Calculated properties

According to r2SCAN meta-GGA, the (101) surface of Ta4Pt5Zn in P4/mmm (8.3 Å film) has a DOS near EF (about ±0.2 eV) of 0.622 states/eV per atom. At the r2SCAN+D3(BJ)-ATM+SOC level, Mg2HgZnS4 (100) in No. 121 (14.2 Å slab) (remark: doubtful: it includes the strain energy of another functional's geometry) shows a surface energy per unit area of 1.17 J m⁻². According to r2SCAN meta-GGA, NbWMo3 (100) in No. 107 (6.3 Å slab) (remark: doubtful: the cells may differ in a second way, such as a distortion that only some of them made, so their differences needn't come from the stated change) has a surface energy per unit area of 3.55 J m⁻². According to MACE-MPA-0 (machine-learned potential), CoNi2Zn in No. 166 has a formation energy of -0.04 eV per atom. According to DFT-LDA, Nb2IrCo3 (10-10) in No. 194 (8.2 Å slab) has a DOS near EF (about ±0.2 eV) of 1.297 states/eV per atom. At the r2SCAN+SOC level, Ti2MoAu (110) in No. 123 (6.8 Å slab) shows a work function φ of 4.37 eV. According to HSE06 hybrid DFT, Sb substituting for Ga in V2GaC in P63/mmc (1 in 8) has a DOS near EF (about ±0.4 eV) of 0.419 states/eV per atom. At the HSE06 hybrid DFT level, P_{Li} in LiLa2FeO6 in No. 148 (1-in-4 replacement) (remark: not the ground state; doubtful) shows a calculated widest band gap in the vicinity of the Fermi level of 2.471 eV. According to GGA-PBEsol, SnZn2Sb2 in No. 108 (remark: without LO-TO splitting) has a highest phonon wavenumber at q = 0 (without LO–TO splitting) of 203 cm-1. According to WC, TiSiC2 (010) in No. 26 (11.9 Å slab) has an ionization potential (IP) of 3.66 eV. According to GGA-PBEsol, Ga2NAs in No. 160 has a calculated band gap of 0.00 eV. According to PET-OMat-S (machine-learned potential), Ta8VCrC8 in P4/m has a bulk modulus B of 248 GPa. According to HISS+SOC, In5PAs2Sb2 in Imm2 has a calculated band gap of 0.42 eV. At the HSE06 hybrid DFT level, LaCN2F (100) in No. 63 (7.7 Å slab) shows a CBM depth below vacuum of 1.41 eV. According to r2SCAN meta-GGA, Te_{Se} (site 1 of 2) in Pd3Se4 in No. 166 (1-in-16 replacement) has a DOS near EF (about ±0.4 eV) of 0.382 states/eV per atom. According to r2SCAN+rVV10, L10 PtHg (110) (16.8 Å slab) has a surface energy per unit area of 1.31 J m⁻². At the r2SCAN meta-GGA level, SrPtPoO6 (11-20) in No. 149 (10.8 Å slab) (remark: doubtful: the cell isn't fully relaxed) shows a CBM depth below vacuum of 5.69 eV. According to vdW-DF-C09, neutral v_{Ca} in CaVB4 in No. 191 (pure-element reservoirs, 24-atom supercell) (remark: doubtful: it includes the strain energy of another functional's geometry) has a defect formation enthalpy ΔHf of 1.95 eV. According to DD-r2SCANH, Rb2SrCaAs2 in No. 115 has a calculated widest band gap in the vicinity of the Fermi level of 2.348 eV and a calculated occupied-unoccupied gap of 2.348 eV. According to r2SCAN meta-GGA, Mn3Ge (311) in No. 221 (4.3 Å slab) (remark: doubtful: this method may have relaxed the cell to another structure than the given one) has a highest spin moment of any atom of 4.199 μB. According to DFT-LDA, Mg2TiAu3 in P4/mmm has a calculated band gap of 0.00 eV. At the r2SCAN meta-GGA level, a neutral O vacancy (site 1 of 4) in RbLiCd3O4 in Cm (27-atom cell) shows a calculated widest band gap in the vicinity of the Fermi level of 1.524 eV and a calculated occupied-unoccupied gap of 1.524 eV. According to PBEsol+D3(BJ), Au2Sb in No. 194 has a DOS near EF (about ±0.4 eV) of 0.385 states/eV per atom. According to SOGGA, Ge_{Nb} in trigonal lithium niobate (1-in-8 replacement) (remark: doubtful: it includes the strain energy of another functional's geometry) has a substitution energy of 6.05 eV.